Computed values

N dangling bond (backed by three Ga) near the interface of Al2SiO5 on GaN(0001), 1.1 Å into the GaN from interface 2, the N face, (000-1), of GaN against Al2SiO5, total charge 0, reaction: N-H + H′2 → N-H′ + HH′ / RPBE (remark: one path at one site in one model; not checked against measurements) / relative energy of the initial configuration (zero: neutral passivated defect alone + gaseous H2): 1.69 eV / ΔE_TS relative to a lone neutral passivated DB and H2 gas: 3.20 eV / E_final − [E(isolated neutral passivated site) + E(H2, gas)]: 1.69 eV
ordered Hf0.5Zr0.5O2 [Pc, No. 7], nearest-neighbor Sr_Hf–Ta_Hf pair, polar orthorhombic phase, Hf and Zr in alternate (001) planes, charge -2, spin 1/2, about C1 symmetry, nucleus: Hf with 7 O at 2.03 to 2.26 Å, 3.75 Å from the atom with the most spin / HSE06 (remark: hardly checked against measurements for such a metal; the isotropic part lacks core polarization) / ¹⁷⁷Hf A-tensor eigenvalue of smallest magnitude: 2.09 MHz / ¹⁷⁷Hf principal hyperfine coupling constant (middle by magnitude): 2.30 MHz / ¹⁷⁷Hf A-tensor eigenvalue of largest magnitude: 3.33 MHz
Ge4SeS3 [P-1], Sb on Se's site, an ordered alloy / r2SCAN+rVV10 with HSE06 band edges (remark: a charge may not be stable; this method missed its lab check) / E(0/+1) - E_VBM: 0.20 eV / E_CBM - E(0/+1): 1.41 eV / E(−1/0) - E_VBM: 0.29 eV / E_CBM - E(−1/0): 1.32 eV
cuprite copper(I) oxide, Cl_O, net spin moment: 1 μB for charge 0, 0 μB for charge -1, metastable defect configuration for charge -1 / HISS (remark: it has rearranged away from the named sites; one charge is never the lowest (negative U)) / generalised configuration coordinate offset ΔQ between the 0 and -1 charge states: 4.29 amu^½ Å / maximum ionic displacement between the 0 and -1 charge states: 0.43 Å